Calculated properties

compound, space group, method, result
trigonal ordered In0.5Al0.5N, P3m1, r2SCAN meta-GGA, highest zone-centre vibration of the computed cell 723.8 cm⁻¹
cubic ordered Mg0.75Zn0.25Te, P-43m, DFT (PBE), highest zone-centre vibration of the computed cell 265.1 cm⁻¹; energy of mixing from MgTe and ZnTe in the F-43m structure 11.23 meV/atom
CuAu-ordered In0.5Ga0.5P, -, PBEsol+D3, highest zone-centre vibration of the computed cell 372.0 cm⁻¹
orthorhombic NaLiCu2O2, Immm, DFT (PBEsol), highest zone-centre vibration of the computed cell 617.5 cm⁻¹
tetragonal K2Li2HfTiN4, I-42m, DFT (PBE), highest zone-centre vibration of the computed cell 731.7 cm⁻¹; energy of mixing from KLiTiN2 and KLiHfN2 in the P-4m2 structure 6.604 meV/atom; hole mass (harmonic mean over directions) 1.033 m_e; shear modulus (Hill average) 25.26 GPa; Young's modulus (Hill average) 66.77 GPa; Poisson's ratio (Hill average) 0.322
tetragonal ordered PbSe0.5S0.5, P4/mmm, DFT (PBE), highest zone-centre vibration of the computed cell 96.05 cm⁻¹; energy of mixing from PbS and PbSe in the Fm-3m structure 12.78 meV/atom
Sc3Al2InN6, Cm, PET-MAD-S 1.6 (machine-learned potential), highest zone-centre vibration of the computed cell 699.5 cm⁻¹; energy of mixing from Sc5InN6 and Al5InN6 in the C2/m structure 53.03 meV/atom
rhombohedral MgGeTi2O6, R3, DFT (PBE), highest zone-centre vibration of the computed cell 675.7 cm⁻¹; hole mass (harmonic mean over directions) 5.708 m_e